DFT results

InGaZnO4 (amorphous, low density, 4.75 g/cm³), In atom (bonded to 5 O at 2.05 to 2.27 Å), defect-free, melt-quenched sample 1; r2SCAN (remark: such values missed their lab check, which had only other elements; a learned potential made the glass); QCC C_Q for In-115: 207 MHz; quadrupolar asymmetry: 0.73
amorphous 3:1:2 indium-gallium-zinc oxide, In atom (bonded to 6 O at 2.07 to 2.55 Å), defect-free, melt-quenched sample 1; r2SCAN (remark: such values missed their lab check, which had only other elements; a learned potential made the glass); QCC C_Q for In-115: -337 MHz; quadrupolar asymmetry: 0.36
amorphous 5:1:3 indium-gallium-zinc oxide, In atom (bonded to 6 O; 3.67 Å from the defect) at interstitial H (charge -1; as H on metal; nearest metals Zn at 1.7 Å, In at 1.9 Å, In at 2.9 Å, Zn at 3.1 Å and In at 3.5 Å); LAK on r²SCAN geometries (remark: such values missed their lab check, which had only other elements; a learned potential made the glass; usually not the lowest form at this charge; includes a lasting rearrangement of the glass); QCC C_Q for In-115: -114 MHz
amorphous In-Zn oxide (In:Zn = 2:1), In atom (bonded to 6 O; 2.74 Å from the defect) at an O vacancy holding two H (charge +2; as one H on metal and a hydroxyl; the missing O was bonded to 2 In and 2 Zn; nearest metals In at 2.0 Å, Zn at 2.1 Å, In at 2.7 Å, Zn at 3.3 Å and Zn at 3.4 Å); LAK on r²SCAN geometries (remark: such values missed their lab check, which had only other elements; a learned potential made the glass; the sign means little, as η is near 1); QCC C_Q for In-115: -167 MHz
amorphous In-Ga mixed oxide with a molar In-to-Ga ratio of 2:1, In atom (bonded to 6 O; 3.58 Å from the defect) at interstitial H (charge -1; as H on metal; nearest metals In at 1.8 Å, In at 2.2 Å, Ga at 2.3 Å, In at 2.6 Å and Ga at 3.5 Å); r2SCAN (remark: such values missed their lab check, which had only other elements; a learned potential made the glass; usually not the lowest form at this charge); QCC C_Q for In-115: 97 MHz; quadrupolar asymmetry: 0.34
amorphous In2O3, In atom (bonded to 6 O; 2.53 Å from the defect) at an O vacancy holding two H (charge +2; as one H on metal and a hydroxyl; the missing O was bonded to 4 In; nearest metals In at 2.0 Å, In at 2.1 Å, In at 2.7 Å, In at 2.8 Å and In at 3.8 Å); LAK on r²SCAN geometries (remark: such values missed their lab check, which had only other elements; a learned potential made the glass); QCC C_Q for In-115: 211 MHz
amorphous 2:1:1 indium-gallium-zinc oxide, In atom (bonded to 5 O at 2.05 to 2.15 Å), defect-free, melt-quenched sample 5; r²SCAN with semicore states (remark: such values missed their lab check, which had only other elements; a learned potential made the glass); QCC C_Q for In-115: 187 MHz
amorphous In-Ga mixed oxide with a molar In-to-Ga ratio of 3:1, In atom (bonded to 6 O at 2.13 to 2.36 Å), defect-free, melt-quenched sample 2; r²SCAN with semicore states (remark: such values missed their lab check, which had only other elements; a learned potential made the glass); QCC C_Q for In-115: 199 MHz